DD-r²SCANH with spin-orbit coupling run on trigonal BiPO₄ (bismuth(III) phosphate) (space group #154) finished: excess of the least direct gap over the band gap by DD-r2SCANH = 0.06 eV
DD-r²SCANH with spin-orbit coupling run on monoclinic potassium bromide (K₅Br₇) (space group #12) finished: excess of the least direct gap over the band gap by DD-r2SCANH = 0.07 eV
DD-r²SCANH with spin-orbit coupling run on YSc2Se3Cl3 (space group P2/c) finished: excess of the least direct gap over the band gap by DD-r2SCANH = 0.10 eV
DD-r²SCANH with spin-orbit coupling run on monoclinic BeTl₄O₂F₂ (space group #5) finished: excess of the least direct gap over the band gap by DD-r2SCANH = 0.08 eV
DD-r²SCANH with spin-orbit coupling run on rhombohedral KBrO₃ (potassium bromate) (space group #160) finished: excess of the least direct gap over the band gap by DD-r2SCANH = 0.00 eV
DD-r²SCANH with spin-orbit coupling run on monoclinic Cs₃BAs₂ (space group #15) finished: excess of the least direct gap over the band gap by DD-r2SCANH = 0.05 eV
DD-r²SCANH with spin-orbit coupling run on half-Heusler IrHfSb finished: excess of the least direct gap over the band gap by DD-r2SCANH = 0.00 eV
DD-r²SCANH with spin-orbit coupling run on tetragonal cesium copper fluoride (CsCuF₄) (space group #140) finished: excess of the least direct gap over the band gap by DD-r2SCANH = 0.00 eV